Formula; Space group; System; Method; Remark; Result
GaAgGeS4; I-4; antisite Ga on the Ag sublattice (GaAg); HSE06; further charges may be stable; "trap level E_t − E_v (+2/0) 1.75 eV; trap depth E_c − E_t (+2/0) 1.32 eV"
h-BN; P63/mmc; Mg on B's site; r²SCAN; -; "trap level E_t − E_v (+1/0) 0.57 eV; trap level E_t − E_v (0/−1) 1.53 eV"
γ-Ca2SiO4; -; missing Ca atom (VCa), site 4a: 0 0 0; r2SCAN with HSE06 band edges; further charges may be stable; "trap level E_t − E_v (−1/−2) 2.40 eV; trap depth E_c − E_t (−1/−2) 3.52 eV"
ZnGaInO4; P2/m; vacancy–Al defect pair (VIn–AlGa), long-range-ordered alloy; HSE06; "the host may rearrange around Al_Ga–v_In(0); Al_Ga–v_In(-2) can rearrange into a lower defect; Al_Ga–v_In can rearrange into a lower defect"; "trap level E_t − E_v (0/−2) 1.40 eV; trap depth E_c − E_t (0/−2) 1.59 eV"
anatase TiO2; I41/amd; Ti vacancy; r²SCAN; the host may rearrange around v_Ti(0); trap level E_t − E_v (0/−4) 1.07 eV
La(CO3)F; P-62m; O vacancy, site 3g at 0.42 0 0.5; HSE06; The perfect crystal gains by a distortion that a defect or a carrier set off in another calculation, so it is probably unstable at 0 K, and these numbers are for the undistorted form; "trap level E_t − E_v (−1/−2) 5.97 eV; trap depth E_c − E_t (−1/−2) 0.87 eV"
Y2SrS4; Pnma; Cl dopant on a S site (ClS), Wyckoff 4c, x = 0.48, y = 0.25, z = 0.28; HSE06; -; "trap level E_t − E_v (+1/0) 2.73 eV; trap depth E_c − E_t (+1/0) 0.03 eV"
clinopyroxene MgGeO3; C2/c; F dopant on an O site (FO), 8f site, fractional coordinates 0.12, 0.26, 0.12; HSE06; further charges may be stable; "trap level E_t − E_v (+1/−1) 3.81 eV; trap depth E_c − E_t (+1/−1) 0.78 eV"
KS2O3; Cc; N dopant on an O site (NO), site 4a: 0.12 0.06 0.44; HSE06; -; "trap level E_t − E_v (+1/0) 1.28 eV; trap depth E_c − E_t (+1/0) 3.83 eV; trap level E_t − E_v (0/−1) 2.16 eV; trap depth E_c − E_t (0/−1) 2.95 eV"
Mg3P2; Ia-3; O dopant on a P site (OP), 24d site (0.27, 0, 0.25); DD-RSH-CAM; -; "trap level E_t − E_v (+1/0) 2.07 eV; trap depth E_c − E_t (+1/0) 0.51 eV; trap level E_t − E_v (0/−1) 2.27 eV; trap depth E_c − E_t (0/−1) 0.31 eV"
α-GaN; -; H–P defect pair (H_i–P_N); HSE06; -; "trap level E_t − E_v (+1/−1) 2.67 eV; trap depth E_c − E_t (+1/−1) 0.52 eV"
β-SnS; -; N dopant on a S site (NS); r2SCAN+rVV10 with HSE06 band edges; By its imaginary polar vibration the perfect crystal would distort at 0 K, and these numbers are for the undistorted form; "trap level E_t − E_v (0/−1) 0.00 eV; trap depth E_c − E_t (0/−1) 0.56 eV"
In6PtGe2O9; Fm-3m; antisite Pt on the In sublattice (PtIn); HSE06; -; "trap level E_t − E_v (−2/−3) 1.92 eV; trap depth E_c − E_t (−2/−3) 0.62 eV"
Al2BeSiN4; I-42m; missing Al atom (VAl); HSE06; -; "trap level E_t − E_v (−2/−3) 3.36 eV; trap depth E_c − E_t (−2/−3) 1.33 eV"
rutile SnO2; P42/mnm; O vacancy; HSE06; -; "trap level E_t − E_v (+2/+1) 2.41 eV; trap depth E_c − E_t (+2/+1) 0.43 eV; trap level E_t − E_v (+1/0) 2.47 eV; trap depth E_c − E_t (+1/0) 0.37 eV"
SnPtCa2O6; P21/c; N dopant on an O site (NO), crystallographic site 4e, x/a = 0.14, y/b = 0.2, z/c = 0.45; HSE06; -; "trap level E_t − E_v (0/−1) 1.79 eV; trap depth E_c − E_t (0/−1) 0.96 eV"